DFT results

1. Ag1 Li5 Se4 (C2/m): TM density of states within about 0.2 eV of the Fermi energy 0.133 states/eV per atom
2. Br2 Cl1 Cs2 I1 Sn1 (Pm): RS-DDH calculated band gap 2.28 eV
3. ScMnAsO (P4/nmm), spins parallel: r2SCAN meta-GGA maximum local spin moment 2.140 Bohr magnetons
4. Al1 Cu1 Si1 Te4 (I-4), -2% biaxial strain in the (001) plane: r2SCAN meta-GGA calculated band gap 1.11 eV
5. Ir3 Y2 Zr1 (P4/mmm): r2SCAN meta-GGA ΔHf -0.94 eV/atom
6. Pd2 Si3 (P-4c2): PET-OMat-S (machine-learned potential) lowest optical phonon frequency at Γ (imaginary shown as negative) -60.89 1/cm
7. Co1 Ga1 Ru1 Ta1 (F-43m), +1% biaxial strain in the (111) plane: DFT-LDA density of states within about 0.2 eV of the Fermi energy 0.701 states/eV per atom, avg. Fermi velocity vF 2.536 10⁵ m/s, near-EF spin polarization 23.54 %, maximum local spin moment 0.585 Bohr magnetons, magneto-crystalline anisotropy energy per atom (positive values indicate an easy axis) 0.004 meV/atom, magnetocrystalline anisotropy energy density (positive for an easy axis) 0.051 MJ/m³
8. α-PbO (P4/nmm): HSE06 hybrid DFT electron band mass 0.32 m0
9. Ti4FeZn (P4/mmm): MACE-MPA-0 (machine-learned potential) volume 15.5 Å3/atom
10. S6 Sn1 W1 Zr1 (Cm): r2SCAN+D3(BJ) ΔHf -0.96 eV/atom
11. F3 Fe1 (Pm-3m), spins 90° spiral: DFT (PBEsol) (remark: doubtful) density of states within about 0.4 eV of the Fermi energy 0.305 states/eV per atom
12. Al1 Ge1 Te3 (P-31m): r2SCAN+rVV10 (remark: doubtful) electron band mass 0.29 m0